We ran HSE06 on Pt on Si's site in β-Si3N4 (P63/m) (charge -3, spin 1/2, about C1 symmetry, nucleus: Pt with 4 N at 2.00 to 2.28 Å and 1 Si at 2.30 Å, part of the defect and with the most spin) (remark: transition-metal guests' couplings missed their lab check; much of the isotropic part may be the PAW potential's error; the orbital term is left out, and may be large) and found that its ¹⁹⁵Pt hyperfine A-tensor eigenvalue closest to zero is 1777 MHz, its intermediate-magnitude principal value of the ¹⁹⁵Pt hyperfine tensor is 1985 MHz, its largest-magnitude principal value of the ¹⁹⁵Pt hyperfine tensor is 2653 MHz and its core-polarization part of the isotropic ¹⁹⁵Pt hyperfine coupling is -818 MHz.